Computed values

Formula	Symmetry	System	Theory	Remark	Result
hydroxylated α-cristobalite SiO$_2$(101) (single silanols, 4.9 OH/nm²)	-	band of the O-H stretch of weakly hydrogen-bonded OH bonded to Si (the higher in wavenumber of 2 such; one mode per cell) at the reacting site after the step Zn-O-H* + HfCl4 → Zn-O-HfCl3* + HCl (earlier: ZnMe2 binds at O-H and loses Me as CH4, then H2O replaces the grafted group's Me with OH, releasing CH4), 1.6 nm² surface cell	r2SCAN+rVV10	such values missed their lab check in r2SCAN+rVV10; the product may have lower forms	band position (harmonic approximation) 3790 cm⁻¹; harmonic wavenumber ν̃ of the deuterated analogue (D instead of H) 2761 cm⁻¹
a-InGaZnO$_4$ (6.9 OH/nm²)	-	band of the symmetric N-C stretch of CH2 bonded to C and N (mixed with the C-C stretch of CH3 bonded to C; rock of CH3 bonded to C; the higher in wavenumber of 2 such; one mode per cell) at the reacting site before the step O-SiH2(NEt2)* + H2O → O-SiH2(OH)* + HNEt2 (earlier: SiH2(NEt2)2 binds at O-H and loses NEt2 as HNEt2), 1.2 nm² surface cell	rev-vdW-DF2	such values missed their lab check in r2SCAN+rVV10; one small patch, and a learned potential made the glass	band position (harmonic approximation) 1011 cm⁻¹
hydroxylated m-HfO$_2$(001) with 7.6 bridging OH/nm²	-	gain peak (mostly the O-H stretch of hydrogen-bonded OH bonded to two Hf) in the infrared difference spectrum (after less before, reacting groups only, field normal to the surface, 20 cm-1 line width) of the step O-H* + O-MoO2Cl* → (O)2MoO2* + HCl (earlier: MoO2Cl2 binds at O-H and loses Cl as HCl), 1.1 nm² surface cell	r2SCAN+rVV10	such values missed their lab check in r2SCAN+rVV10; the product may have lower forms	band position (harmonic approximation) 3006 cm⁻¹
corundum (Al$_2$O$_3$)	-	C replacing Al next to La replacing Al, charge +2, C1 symmetry, local vibrational mode: the 3rd highest of 3, mostly of atoms other than the defect's C	DFT (r2SCAN)	its lab check passed, but had no case like this	harmonic wavenumber ν̃ 1061 cm⁻¹
Si(100)-(2×1), with one H on each dimer atom	-	band of the bend of CH bonded to two C and Hf (mixed with the C-C stretch of CH bonded to two C and Hf; the 3rd highest in wavenumber of 6 such; 6 modes per cell) at the reacting site after the step Si-H* + Hf(MeCp)2Me(OMe) → Si-Hf(MeCp)2(OMe)* + CH4, 1.2 nm² cell	rev-vdW-DF2	the product may have lower forms	harmonic band position averaged over modes with intensities as weights 1040 cm⁻¹
clean Mo(110)	-	band of the symmetric Mo-C stretch of CH3 bonded to three Mo (one mode per cell) at the reacting site after the step NMe2* → NMe* + CH3* (earlier: NMe2 is adsorbed alone), 1.1 nm² surface cell	r2SCAN+rVV10	such values missed their lab check in r2SCAN+rVV10; the product may have lower forms	band position (harmonic approximation) 398 cm⁻¹
β-Si$_3$N$_4$(0001) functionalized with NH$_2$ at 6.0/nm² and NH at 6.0/nm²	-	band of the scissor of NH2 bonded to Si (mixed with the scissor of NH2 bonded to Hf; the lower in wavenumber of 2 such; one mode per cell) at the reacting site before the step N-HfCl(NH2)2* + NH3 → N-Hf(NH2)3* + HCl (earlier: HfCl4 binds at N-H and loses Cl as HCl, then NH3 replaces the grafted group's Cl with NH2, releasing HCl (twice)), 1.5 nm² surface cell	r2SCAN+rVV10	such values missed their lab check in r2SCAN+rVV10	band position (harmonic approximation) 1530 cm⁻¹; harmonic wavenumber ν̃ of the deuterated analogue (D instead of H) 1142 cm⁻¹
Ge(100)-p(2×2) (clean, buckled dimers)	-	band of the Ge-O stretch of O bonded to Ge and Mo (one mode per cell) at the reacting site after the step MoO2Cl* → MoO2* + Cl* (earlier: MoO2Cl2 dissociates at its bond to Cl), 1.3 nm² surface cell	r2SCAN+rVV10	the product may have lower forms	band position (harmonic approximation) 509 cm⁻¹
hafnon (HfSiO$_4$)	-	B replacing Si next to a vacancy on the O sublattice, charge +1, Cs symmetry, local vibrational mode: the highest of 3	RPBE at r2SCAN's lattice	its lab check passed, but had no case like this	harmonic wavenumber ν̃ 1241 cm⁻¹
clean Ir(111)	-	loss peak (mostly the Si-H stretch of SiH bonded to Cl and two Ir) in the infrared difference spectrum (after less before, reacting groups only, field normal to the surface, 20 cm-1 line width) of the step SiH2Cl* → SiH2* + Cl* (earlier: SiH2Cl2 dissociates at its bond to Cl), 1.0 nm² surface cell	r2SCAN+rVV10	such values missed their lab check in r2SCAN+rVV10; one H had left the Si atom beforehand, which the equation doesn't show; the product may have lower forms	band position (harmonic approximation) 2227 cm⁻¹
O/Ru(0001) at θ = 1/4 ML, hcp hollow sites, (2×2)	-	band of the rock of CH3 bonded to N (mixed with the antisymmetric N-C stretch of CH3 bonded to N; the 2nd highest in wavenumber of 3 such; 12 modes per cell) at the reacting site after the step Hf(NMe2)4 → Hf(NMe2)3* + NMe2*, 1.0 nm² surface cell	r2SCAN+rVV10	such values missed their lab check in r2SCAN+rVV10; the product may have lower forms	harmonic band position averaged over modes with intensities as weights 1112 cm⁻¹; harmonic wavenumber ν̃ of the deuterated analogue (D instead of H) 889 cm⁻¹
hydroxylated m-ZrO$_2$($\bar{1}$11) with 4.5 bridging OH/nm²	-	band of the bend of OH bonded to Hf and two Zr (the lower in wavenumber of 2 such; one mode per cell) at the reacting site before the step O-HfCl3* + H2O → O-HfCl2(OH)* + HCl (earlier: HfCl4 binds at O-H and loses Cl as HCl), 1.3 nm² surface cell	DFT (PBEsol)	such values missed their lab check in r2SCAN+rVV10	band position (harmonic approximation) 619 cm⁻¹
GaN	-	Mn replacing Ga next to an interstitial Be atom, charge +1, Cs symmetry, local vibrational mode: the 2nd highest of 7	DFT (r2SCAN)	-	harmonic wavenumber ν̃ 787 cm⁻¹
cubic Y$_2$O$_3$	Ia$\bar{3}$	Hf replacing Y next to Si replacing Y, charge 0, C1 symmetry, local vibrational mode: the highest of 3	PBEsol at r2SCAN's lattice	its lab check passed, but had no case like this	harmonic wavenumber ν̃ 723 cm⁻¹
(10$\bar{1}$0) face of AlN whose topmost Al atoms each carry one NH$_2$ and whose topmost N atoms each carry one H	-	band of the antisymmetric Hf-N stretch of NH2 bonded to Hf (2 modes per cell) at the reacting site before the step N-H* + N-Hf(NH2)3* → (N)2Hf(NH2)2* + NH3 (earlier: HfCl4 binds at N-H and loses Cl as HCl, then NH3 replaces the grafted group's Cl with NH2, releasing HCl (three times)), 0.9 nm² surface cell	DFT (PBEsol)	another conformer than in r2SCAN+rVV10; less sure, as it couples to atoms that were held	harmonic band position averaged over modes with intensities as weights 542 cm⁻¹
GaP	-	Mg replacing Ga next to an interstitial H atom, charge 0, Cs symmetry, local vibrational mode: the highest of 6, mainly a stretch of P-H	HSE06 at r2SCAN's lattice	the cell may be too small; rough, as the stretch pulls hard on its neighbours	ω$_{harm}$ (64-site cell, 1 k-point) 2487 cm⁻¹